Computed values

When OSi3Y (space group P-3m1, no. 164) (temperature: 300) is calculated with r²SCAN, the lattice thermal conductivity κL in the c direction at 300 K from the phonon BTE with the r2SCAN functional is 10.42 W/m·K.

When As2BaCe (space group Fd-3m, no. 227) (temperature: 300) is calculated with r²SCAN+rVV10, the lattice thermal conductivity κL in the c direction at 300 K from the phonon BTE with the r2SCAN functional is 6.91 W/m·K.

We ran r²SCAN+rVV10 on MoO2 (space group P63/mmc) (temperature: 300) and found that its lattice thermal conductivity κL in the c direction at 300 K from the phonon BTE with the r2SCAN functional is 4.02 W/m·K.

We ran r²SCAN on Ga2N4SiZn (space group Pmn21, no. 31) (temperature: 300) and found that its lattice thermal conductivity κL in the c direction at 300 K from the phonon BTE with the r2SCAN functional is 74.42 W/m·K.

When ZnGa4P4S (space group R3m) (temperature: 300) is calculated with r²SCAN+rVV10, the lattice thermal conductivity κL in the c direction at 300 K from the phonon BTE with the r2SCAN functional is 34.81 W/m·K.

We ran r²SCAN on Al3GaO11PbPt2 (space group P63mc, no. 186) (temperature: 300) and found that its lattice thermal conductivity κL in the c direction at 300 K from the phonon BTE with the r2SCAN functional is 4.51 W/m·K.

We ran r²SCAN on AlLiO20Pd4Zn14 (space group P-42m, no. 111) (temperature: 300, grain: 20) and found that its lattice thermal conductivity κL in the c direction at 300 K from the phonon BTE with the r2SCAN functional is 10.22 W/m·K.

We ran r²SCAN+rVV10 on BiScSe3 (space group R3m, no. 160) (temperature: 300) and found that its lattice thermal conductivity κL in the c direction at 300 K from the phonon BTE with the r2SCAN functional is 1.23 W/m·K.

We ran r²SCAN on Ge2Lu4O12Sn (space group C2/m, no. 12) (temperature: 300) and found that its lattice thermal conductivity κL in the c direction at 300 K from the phonon BTE with the r2SCAN functional is 11.47 W/m·K.

When Be2GeP4Si (space group I-4, no. 82) (temperature: 300) is calculated with r²SCAN, the lattice thermal conductivity κL in the c direction at 300 K from the phonon BTE with the r2SCAN functional is 74.04 W/m·K.

When AlGaO5Sn (space group Cm, no. 8) (temperature: 300, grain: 20) is calculated with r²SCAN, the lattice thermal conductivity κL in the c direction at 300 K from the phonon BTE with the r2SCAN functional is 13.61 W/m·K.

When GeS2 (space group P-4m2, no. 115) (temperature: 300) is calculated with r²SCAN+rVV10, the lattice thermal conductivity κL in the c direction at 300 K from the phonon BTE with the r2SCAN functional is 1.64 W/m·K.

We ran r²SCAN+rVV10 on OSc2Se2 (space group C2/m, no. 12) (temperature: 300) and found that its lattice thermal conductivity κL in the c direction at 300 K from the phonon BTE with the r2SCAN functional is 3.23 W/m·K.

We ran r²SCAN on BeCO3 (space group P4122) (temperature: 300, grain: 20) and found that its lattice thermal conductivity κL in the c direction at 300 K from the phonon BTE with the r2SCAN functional is 2.69 W/m·K.

When Be7Cd2Te10Zn (space group P-4m2, no. 115) (temperature: 300) is calculated with r²SCAN+rVV10, the lattice thermal conductivity κL in the c direction at 300 K from the phonon BTE with the r2SCAN functional is 2.83 W/m·K.

When AlBa4O8V (space group Pc, no. 7) (temperature: 300) is calculated with r²SCAN, the lattice thermal conductivity κL in the c direction at 300 K from the phonon BTE with the r2SCAN functional is 0.75 W/m·K.

We ran r²SCAN on O6Sn2Zr (space group Pnnm, no. 58) (temperature: 300) and found that its lattice thermal conductivity κL in the c direction at 300 K from the phonon BTE with the r2SCAN functional is 37.51 W/m·K.

We ran r²SCAN+rVV10 on MgZn4S5 (space group I-4) (temperature: 300) and found that its lattice thermal conductivity κL in the c direction at 300 K from the phonon BTE with the r2SCAN functional is 20.46 W/m·K.

When CuKO2 (space group Pmmm, no. 47) (temperature: 300) is calculated with r²SCAN, the lattice thermal conductivity κL in the c direction at 300 K from the phonon BTE with the r2SCAN functional is 31.94 W/m·K.

When Al4Ti3O12 (space group C2/m) (temperature: 300) is calculated with r²SCAN, the lattice thermal conductivity κL in the c direction at 300 K from the phonon BTE with the r2SCAN functional is 4.53 W/m·K.

We ran r²SCAN on MgSc6SiO12 (space group R-3) (temperature: 300) and found that its lattice thermal conductivity κL in the c direction at 300 K from the phonon BTE with the r2SCAN functional is 16.93 W/m·K.

When Al4GaN5 (space group Imm2, no. 44) (temperature: 300, grain: 20) is calculated with r²SCAN, the lattice thermal conductivity κL in the c direction at 300 K from the phonon BTE with the r2SCAN functional is 110.73 W/m·K.

We ran r²SCAN+rVV10 on As3Ge4Os3 (space group Im-3m, no. 229) (temperature: 300) and found that its lattice thermal conductivity κL in the c direction at 300 K from the phonon BTE with the r2SCAN functional is 13.43 W/m·K.

We ran r²SCAN+rVV10 on AuCd2GaTe4 (space group I-42m, no. 121) (temperature: 300) and found that its lattice thermal conductivity κL in the c direction at 300 K from the phonon BTE with the r2SCAN functional is 0.57 W/m·K.

When LaNa6Sb3 (space group R-3m, no. 166) (temperature: 300) is calculated with r²SCAN, the lattice thermal conductivity κL in the c direction at 300 K from the phonon BTE with the r2SCAN functional is 0.69 W/m·K.

When AlLiMg2S4 (space group I-42m, no. 121) (temperature: 300) is calculated with r²SCAN, the lattice thermal conductivity κL in the c direction at 300 K from the phonon BTE with the r2SCAN functional is 21.09 W/m·K.

We ran r²SCAN on CaCo2RuSb4TaTiV (space group R3m, no. 160) (temperature: 300) and found that its lattice thermal conductivity κL in the c direction at 300 K from the phonon BTE with the r2SCAN functional is 3.28 W/m·K.

When Hg3Mg3Rb4Te8 (space group I222, no. 23) (temperature: 300) is calculated with r²SCAN+rVV10, the lattice thermal conductivity κL in the c direction at 300 K from the phonon BTE with the r2SCAN functional is 0.24 W/m·K.

When AlLaO6Te (space group P312, no. 149) (temperature: 300) is calculated with r²SCAN, the lattice thermal conductivity κL in the c direction at 300 K from the phonon BTE with the r2SCAN functional is 7.26 W/m·K.

When SiTe2 (space group I-42d, no. 122) (temperature: 300) is calculated with r²SCAN, the lattice thermal conductivity κL in the c direction at 300 K from the phonon BTE with the r2SCAN functional is 3.60 W/m·K.

When YScTe3Se (space group P-1) (temperature: 300) is calculated with r²SCAN, the lattice thermal conductivity κL in the c direction at 300 K from the phonon BTE with the r2SCAN functional is 0.98 W/m·K.

We ran r²SCAN on AlC2LuZn (space group P3m1, no. 156) (temperature: 300) and found that its lattice thermal conductivity κL in the c direction at 300 K from the phonon BTE with the r2SCAN functional is 13.50 W/m·K.